Computed values

zinc tetracyanoborate (space group P-3m1, no. 164) by HSE06 -> computed direct band gap 7.49 eV, computed band gap including spin-orbit coupling 7.33 eV
C6H15F4NS (space group P-1, no. 2) by HSE06 -> computed direct band gap 5.29 eV, computed band gap including spin-orbit coupling 5.25 eV
C17H14ClNO2 (space group P-1, no. 2) by r²SCAN+rVV10 -> computed direct band gap 2.81 eV
Br3Cl3Zr2 (space group Pm, no. 6) by HSE06 -> computed direct band gap 1.08 eV, computed band gap including spin-orbit coupling 0.93 eV
Ge4Te3S (space group P2/c) by HSE06 -> computed direct band gap 0.76 eV, computed band gap including spin-orbit coupling 0.64 eV, computed min. direct gap (incl. SOC) 0.70 eV
MgO6Ti3 (space group R-3, no. 148) by r²SCAN+U -> computed direct band gap 1.09 eV
Li3TeS3Br (space group R3m) by r2SCAN -> computed direct band gap 2.50 eV, computed band gap including spin-orbit coupling 2.46 eV
B2CsH8K (space group R-3m, no. 166) by HSE06 -> computed direct band gap 7.20 eV, computed band gap including spin-orbit coupling 6.98 eV
Cs3Pr2HoSe6 (space group C2/m) by HSE06 (remark: 4f levels left out) -> computed direct band gap 2.95 eV
Ba3NbO6 (space group P1, no. 1) by HSE06 -> computed direct band gap 2.42 eV
CaNi2O18P4V2 (space group Pmc2_1, no. 26) by r²SCAN+U -> computed direct band gap 1.24 eV
C17H17ClIN3O (space group Cc, no. 9) by HSE06 -> computed direct band gap 3.63 eV, computed band gap including spin-orbit coupling 3.35 eV, computed min. direct gap (incl. SOC) 3.37 eV